{"formula": "cubic GaSb", "case": "Cl on the Sb site, defect charge of +2", "xc": "DFT (r2SCAN)", "distance of the chlorine atom from its nominal lattice position [Å]": 0.29}